Simulation summary

B20 NiSi, substitutional W impurity at the Si site (W_Si), 1 out of 16 | r²SCAN+SOC | density of electronic states g(E) within roughly 0.4 eV on either side of the Fermi level: 0.392 states/eV per atom